Simulation summary

spinel CdCr2Se4 (space group Fd-3m, cubic) was studied in optB86b-vdW, where its elastic constant C33 equals 91.4 GPa, its elastic constant C44 equals 32.5 GPa and its elastic constant C66 equals 32.5 GPa.